Simulation summary

Task: estimate the r²SCAN with semicore states result for an O atom (bonded to 1 In, 2 Ga and 1 Zn at 1.85 to 2.34 Å) in amorphous phase of InGaZnO4 (270 K/ps quench) (defect-free, melt-quenched sample 5) (remark: such values missed their lab check; a learned potential made the glass).
Answer: oxygen-17 quadrupolar coupling C_Q 3.63 MHz

Q: What does HSE06 on r²SCAN geometries give for an O atom (bonded to 1 In and 2 Ga; 3.39 Å from the defect) at an O vacancy holding two H (charge +2; as one H on metal and a hydroxyl; the missing O was bonded to 1 In and 2 Ga; nearest metals Ga at 1.6 Å, In at 2.1 Å, Ga at 2.7 Å, Ga at 3.0 Å and In at 3.2 Å) in indium gallium oxide (amorphous, 1 In per 1 Ga) (remark: such values missed their lab check; a learned potential made the glass)?
A: The oxygen-17 quadrupolar coupling C_Q is 5.82 MHz.